When monoclinic Mg2SnGeO4 (#8) is calculated with rev-vdW-DF2, the shortest bond length from Ge to its first coordination sphere is 1.926 angstrom and the longest Ge bond length in the first coordination shell is 2.263 angstrom. We ran DFT-PBEsol on antifluorite Li2Se (Fm-3m) and found that its unit-cell parameter a is 5.947 angstrom, its ρ_calc is 2.933 g/cm3 and its mean NN distance is 2.575 angstrom. Measurements on Li2Se (Fm-3m) find a = 6.01 Å (cF12) and a density of 2.83 g/cm³ (fluorite, X-ray).